Computed values

1. CoIr4(110) slab [I4/m, #87], 4.2 Å film: DFT-LDA work function φ 4.86 eV
2. HgS2Sn(010) slab [P-1, #2], 10.4 Å film: r2SCAN meta-GGA D(E) averaged from about 0.2 eV below to about 0.2 eV above E_F 0.382 states/eV per atom
3. Ag2LaMg [P6_3/mmc, #194], substitutional Cd on the Ag site (CdAg), 1 in 16: DFT (PBEsol) substitutional energy 0.00 eV
4. Cr4MgMnSe8 [I-4m2, #119], substitutional Ti on the Cr site (TiCr), 1 in 8: HISS calculated highest occupied to lowest unoccupied eigenvalue gap 1.576 eV, net spin magnetization integrated over the cell 32 μ_B, maximum site-projected spin moment 4.567 μ_B
5. As2Ca3P [P-62m, #189], neutral As on the P site (AsP), 36-atom cell: HSE06 hybrid DFT calculated maximum gap around the Fermi energy 0.475 eV, calculated highest occupied to lowest unoccupied eigenvalue gap 0.475 eV
6. Cd4Hg3Te7 [C2], Se substituting for Te (site 5 of 7), 1 in 14: DFT (PBEsol) calculated highest occupied to lowest unoccupied eigenvalue gap 0.000 eV
7. AlV3 [Pm-3n, #223], substitutional Ge on the Al site (Ge_Al), 12.5% Ge: MS-PBEl D(E) averaged from about 0.4 eV below to about 0.4 eV above E_F 1.403 states/eV per atom
8. Au2GaLaSn(100) slab [P4/nmm, #129], 9.1 Å film: DFT-LDA work function φ 4.28 eV
9. AgHgRbSe2(010) slab [C2/m, #12], 8.8 Å film: r2SCAN meta-GGA CBM depth below vacuum 2.84 eV
10. Ca2KRbSb2 [P4mm, #99], neutral missing Rb atom (VRb), 24-atom cell: DFT-LDA (remark: doubtful) net spin magnetization integrated over the cell 0.000 μ_B, maximum site-projected spin moment 0.000 μ_B
11. BaMg2Bi2 [I4/mmm], (101) surface, 4.4 Å film: mBEEF (remark: doubtful: it includes the strain energy of another functional's geometry) E_surf 0.44 J/m²
12. trigonal potassium hexahydridosilicate(11-20) slab, 10.6 Å film: MS1 calculated lowest direct bandgap 2.203 eV
13. Al4CuNi5(110) slab [P4/mmm, #123], 8.1 Å film: HSEsol (remark: doubtful) D(E) averaged from about 0.2 eV below to about 0.2 eV above E_F 0.344 states/eV per atom
14. C2HfN2Zr3 [Pmm2, #25], substitutional Mo on the Zr site (MoZr) (site 3 of 3), 1 in 12: vdW-DF-cx (remark: doubtful: it includes the strain energy of another functional's geometry) substitutional energy 2.47 eV
15. rhombohedral lanthanum gallium oxide, substitutional Nd on the La site (NdLa), 12.5% Nd: DFT (PBEsol) cell length a 5.517 Å, unit-cell edge length c 13.25 Å, average bond length at the dopant site (3 nearest neighbors) 2.351 Å, relative change in volume per atom -0.362 %
16. NbPtPd4 [Cmmm], (100) surface, 7.8 Å film: rev-vdW-DF2 work function φ 5.05 eV
17. BiSbSnTe4 [P2/m, #10], atomically thin sheet, 1 layer: r2SCAN+rVV10 enthalpy of formation -0.18 eV atom⁻¹
18. GaRuScZr [P4mm, #99]: r2SCAN meta-GGA D(E) averaged from about 0.4 eV below to about 0.4 eV above E_F 0.358 states/eV per atom
19. AuPd2Se3 [P-3m1, #164], substitutional Bi on the Au site (BiAu), 1 in 6: r2SCAN meta-GGA cell length a 7.433 Å, unit-cell edge length c 5.099 Å, average bond length at the dopant site (6 nearest neighbors) 2.911 Å, relative change in volume per atom 1.597 %
20. NiAl5 [P4/mmm]: EAM (force field) (remark: without LO-TO splitting) highest optical phonon frequency at Γ 318 1/cm
21. Co3Ni [Pm-3m, #221]: DFT (PBEsol) (remark: doubtful) mean magnitude of the group velocity on the Fermi surface 2.935 10⁵ m/s
22. AlCo2MnSc2 [C2/m, #12]: r2SCAN meta-GGA (remark: doubtful: it includes the strain energy of another functional's geometry) enthalpy of formation -0.35 eV atom⁻¹
23. NaAgF6 [R-3], Mg substituting for Na, 1 in 4: r2SCAN meta-GGA net spin magnetization integrated over the cell 1 μ_B, maximum site-projected spin moment 0.145 μ_B
24. Y4CNSe2 [P2/m], S substituting for N, 1 in 4: MACE-MPA-0 (machine-learned potential) substitutional energy -0.72 eV